{"formula": "monoclinic Sr₃MgAu₃", "sg": "C2/m, #12", "xc": "r2SCAN meta-GGA", "electrons per atom (filled shells, Au 5d)": 9.9, "band centre from the Fermi level (filled shells, Au 5d) [eV]": -4.79}
{"formula": "tetragonal ZrFeAs", "sg": "I4/mmm, #139", "xc": "r2SCAN meta-GGA", "unscreened plasma energy of free electrons [eV]": 3.44, "least unscreened plasma energy over polarisations [eV]": 3.21, "lowest plasmon [eV]": 18.83, "sunlight absorbed by an opaque piece [%]": 47, "daylight through a 10 nm film [%]": 23, "width of hyperbolic range [eV]": 0.00}
{"formula": "cubic Fr₂AgSbCl₆", "sg": "Fm3̄m, #225", "xc": "r2SCAN+rVV10", "distance to the next valence band [eV]": 1.15}
{"formula": "monoclinic Y₅BiP₆", "sg": "C2/m, #12", "xc": "r2SCAN meta-GGA", "field gradient Vzz (Bi) [×10²¹ V/m²]": 1.83, "field gradient's asymmetry (Bi)": 0.42, "quadrupole coupling size (Bi) [MHz]": 18.7, "highest NQR line (Bi) [MHz]": 3.07}
{"formula": "monoclinic BaYBSe₄", "sg": "P2₁/m, #11", "xc": "r2SCAN+rVV10", "nearest neighbours (B–Se) [Å]": 2.06, "nearest neighbours (Y–Se) [Å]": 2.83, "nearest neighbours (Ba–Se) [Å]": 3.20}
{"formula": "tetragonal Y₆CoZn", "sg": "I4/mmm, #139", "xc": "r2SCAN meta-GGA", "mean Bader basin volume (Y) [Å³]": 26.7, "mean Bader basin volume (Co) [Å³]": 30.5, "mean Bader basin volume (Zn) [Å³]": 30.1}
{"formula": "orthorhombic TlAg₂AsS₄", "sg": "I222, #23", "xc": "HSE06 hybrid DFT", "theoretical least direct gap [eV]": 1.89, "theoretical band gap with spin-orbit coupling [eV]": 1.63, "theoretical least direct gap with spin-orbit coupling [eV]": 1.89}
{"formula": "LaY3", "sg": "P63/mmc", "xc": "r2SCAN meta-GGA", "colour CIELAB (L*)": 80, "colour CIELAB (a*)": 0.00, "colour CIELAB (b*)": -2, "colour CIELAB (C*)": 2}
{"formula": "triclinic C₁₆H₁₁MnN₄O₃", "sg": "P1̄, #2", "xc": "r2SCAN+rVV10", "formation energy [eV per atom]": -0.1}
{"formula": "Fe2Ni2PdPt2", "sg": "C2/m", "xc": "r2SCAN meta-GGA", "volume [Å³ per atom]": 13}
{"formula": "RbAg2SbSe4", "sg": "I-42m", "xc": "r2SCAN+rVV10 shifted to the HSE06 gap", "refractive index at long wavelengths": 2.66, "electronic permittivity": 7.08, "refractive index at 589 nm": 3.83, "birefringence at long wavelengths": 0.288, "birefringence at 589 nm": 0.856, "onset of direct absorption at 1 per μm [eV]": 1.90}
{"formula": "trigonal LiHgRhF₆", "sg": "P3̄1c, #163", "xc": "r2SCAN meta-GGA", "formation energy [eV per atom]": -2.1}
{"formula": "CeYO2S", "sg": "P3m1", "xc": "r2SCAN meta-GGA", "electrons per atom (filled shells, Ce 5d)": 1.3, "band centre from the valence band top (filled shells, Ce 5d) [eV]": -5.16, "electrons per atom (filled shells, Ce 4f)": 1.2, "band centre from the valence band top (filled shells, Ce 4f) [eV]": -0.61, "electrons per atom (filled shells, Y 4d)": 1.2, "band centre from the valence band top (filled shells, Y 4d) [eV]": -4.99}
{"formula": "Ni2Sn5", "sg": "C2/c", "xc": "r2SCAN meta-GGA", "field gradient Vzz (Ni) [×10²¹ V/m²]": 0.91, "field gradient's asymmetry (Ni)": 0.25, "quadrupole coupling size (Ni) [MHz]": 3.58, "highest NQR line (Ni) [MHz]": 1.81}
{"formula": "cubic TiCuAuGa", "sg": "F4̄3m, #216", "xc": "r2SCAN meta-GGA", "colour CIELAB (L*)": 72, "colour CIELAB (a*)": 4, "colour CIELAB (b*)": 6, "colour CIELAB (C*)": 7}
{"formula": "SrPtZnGa", "sg": "R3m", "xc": "r2SCAN meta-GGA", "permittivity at 633 nm (ε1)": -11, "permittivity at 633 nm (ε2)": 8.5}
{"formula": "monoclinic CaLaY₂As₄", "sg": "P2/m, #10", "xc": "r2SCAN+rVV10", "formation energy [eV per atom]": -1.6}
{"formula": "orthorhombic CoIr₂", "sg": "Cmcm, #63", "xc": "r2SCAN meta-GGA", "elastic constant (C11) [GPa]": 447, "elastic constant (C12) [GPa]": 210, "elastic constant (C13) [GPa]": 212, "elastic constant (C22) [GPa]": 495, "elastic constant (C23) [GPa]": 225, "elastic constant (C33) [GPa]": 456}
{"formula": "Li4TeS", "sg": "P4/mmm", "xc": "r2SCAN shifted to the HSE06 gap", "onset of direct absorption at 1 per μm [eV]": 3.96, "theoretical onset above band gap [eV]": 0.89, "onset of direct absorption at 10 per μm [eV]": 4.92, "direct absorption at 589 nm [per μm]": 0.00, "efficiency of an ideal solar cell 0.5 μm thick by direct absorption [%]": 0.6}
{"formula": "CsTlGeBr2Cl2", "sg": "I4mm", "xc": "r2SCAN+rVV10", "field gradient Vzz (Ge) [×10²¹ V/m²]": -2.45, "field gradient's asymmetry (Ge)": 0.00, "quadrupole coupling size (Ge) [MHz]": 11.6, "highest NQR line (Ge) [MHz]": 1.94, "field gradient Vzz (Cl) [×10²¹ V/m²]": 12.5, "field gradient's asymmetry (Cl)": 0.09}
{"formula": "rhombohedral Mn₃PS₈", "sg": "R3̄m, #166", "xc": "r2SCAN+rVV10", "mean Bader charge (Mn) [e]": 1.31, "mean Bader charge (P) [e]": 1.04, "mean Bader charge (S) [e]": -0.62}
{"formula": "tetragonal Sc₂TaNbGe₂", "sg": "P4̄m2, #115", "xc": "r2SCAN meta-GGA", "states at the Fermi level per eV per atom of its element (Sc 3d)": 0.65, "states at the Fermi level per eV per atom of its element (Ta 5d)": 0.49, "states at the Fermi level per eV per atom of its element (Nb 4d)": 0.49, "states at the Fermi level per eV per atom of its element (Ge 4s)": 0.006, "states at the Fermi level per eV per atom of its element (Ge 4p)": 0.072}
{"formula": "monoclinic Ba₂Yb(BO₃)₂Cl", "sg": "P2₁/m, #11", "xc": "HSE06 hybrid DFT", "theoretical band gap [eV]": 4.6}
{"formula": "monoclinic C₄H₁₂CoN₂O₆S₂", "sg": "P2₁/c, #14", "xc": "r2SCAN+rVV10", "bulk over shear modulus": 1.71, "longitudinal sound speed [km/s]": 4.36, "transverse sound speed [km/s]": 2.50, "mean sound speed [km/s]": 2.78, "Debye temperature [K]": 401, "minimum lattice thermal conductivity [W/(m K)]": 1.2}